First-principles data

1. Ca₂CrSbO₆ [P2₁/c], (010) surface, terminated by 2 O over Ca, from the bulk band edges: r2SCAN+U electron affinity χ 3.7 eV
2. Cs₂RbYF₆ [Fm3̄m], (210) surface, terminated by F over RbYF₂, from the bulk band edges: HSE electron affinity χ 0.2 eV
3. K₂NaTlO₃ [P2₁/c], (001) surface, terminated by 2 O over NaTl, from the bulk band edges: r²SCAN electron affinity χ 3.0 eV
4. CaZn₇O₈ [P3m1], (101̄0) surface, terminated by Zn₂O over O, from the bulk band edges: r²SCAN electron affinity χ 5.0 eV
5. PbGe(PO₄)₂ [C2/c], (201̄) surface, terminated by half a layer of PbO₂ over 2 O, from the bulk band edges: HSE electron affinity χ 2.8 eV
6. cadmoindite (cadmium indium sulfide), (310) surface, terminated by half a layer of InS₂ over S, from the bulk band edges: r²SCAN electron affinity χ 4.9 eV
7. BaNiPdO₄ [Imma], (110) surface, terminated by half a layer of Ba over 2 O, from the bulk band edges: HSE electron affinity χ 2.1 eV
8. MgGa₂V₃O₈ [C2/m], (100) surface, terminated by MgVO₄ over Ga, from the bulk band edges: r²SCAN electron affinity χ 3.8 eV